Computed values

DFT-r2SCAN predicts that GaMoO4 [I41/a] has a largest atomic magnetic moment of 0.63 Bohr magnetons, a μ_0M_s of 0.20 T and a lowest energy among non-FM spin configurations, referenced to FM of 4 meV per magnetic atom.
r²SCAN+rVV10 predicts that KFeSe2 [C2/c] has a largest atomic magnetic moment of 3.49 Bohr magnetons, a μ_0M_s of 0.00 T and a lowest energy among non-FM spin configurations, referenced to FM of -374 meV per magnetic atom.
r²SCAN+U predicts that NiScRhO5 [P21/c] has a largest atomic magnetic moment of 1.46 Bohr magnetons, a μ_0M_s of 0.00 T, a spin polarization ratio at the Fermi energy (absolute value) of 92 % and a lowest energy among non-FM spin configurations, referenced to FM of -29 meV per magnetic atom.
DFT-HSE06 gives rutile PdF2 a largest atomic magnetic moment of 1.44 Bohr magnetons, a μ_0M_s of 0.00 T and a lowest energy among non-FM spin configurations, referenced to FM of -75 meV per magnetic atom.